DFT results

## In3GaAlSb5 (space group R3m), Hf substituting for In (site 2 of 3), 1 in 12
PET-OMat-S (machine-learned potential) results
ΔE_sub: 0.8 eV

## ordered MgTe₀.₂₅Se₀.₇₅ (space group P4̄3m), Sb dopant on a Se site, substituted fraction x = 1/12
MACE-MPA-0 (machine-learned potential) results
ΔE_sub: 2.5 eV

## Rh₃Pb₂S₂ (space group R3̄m), Cl dopant on a S site, substituted fraction x = 1/8
DFT (PBEsol) results
ΔE_sub: 0.5 eV

## β-Ge₃N₄, Si dopant on a Ge site, substituted fraction x = 1/12
DFT (PBE) results
ΔE_sub: -2.4 eV

## c-BN, C dopant on a N site, substituted fraction x = 1/27
MACE-MPA-0 (machine-learned potential) results
ΔE_sub: 2.7 eV

## Ta₂Ga₃ (space group P4/m), In dopant on a Ga site (next to 4 Ga and 8 Ta), substituted fraction x = 1/18
DFT-LDA results
remark: doubtful: it includes the strain energy of another functional's geometry
ΔE_sub: 0.8 eV

## ScAlAs2 (space group R-3m), Ge substituting for Al, 1 in 7
vdW-DF results
remark: doubtful: it includes the strain energy of another functional's geometry
ΔE_sub: 1.1 eV

## ordered AlSe₀.₇₅S₀.₂₅ (space group P3m1), Ge dopant on an Al site (site 4 of 4), substituted fraction x = 1/16
DFT-LDA results
remark: doubtful: it includes the strain energy of another functional's geometry
ΔE_sub: 1.6 eV

## ordered Ge₀.₇₅Si₀.₂₅ (space group P4̄m2), In dopant on a Si site, substituted fraction x = 1/16
DFT (PBEsol) results
remark: doubtful
ΔE_sub: 0.7 eV

## MoSSe (space group P6̄m2), Bi dopant on a Mo site (next to 6 Se), substituted fraction x = 1/8
MACE-MPA-0 (machine-learned potential) results
remark: doubtful: it includes the strain energy of another functional's geometry
ΔE_sub: 5.1 eV

## CuGaTe₂ (space group R3m), Mg dopant on a Cu site, substituted fraction x = 1/7
DFT (PBE) results
remark: doubtful: it includes the strain energy of another functional's geometry
ΔE_sub: -0.9 eV

## NbN (space group I4₁md), S dopant on a N site, substituted fraction x = 1/18
DFT (PBE) results
ΔE_sub: 2.2 eV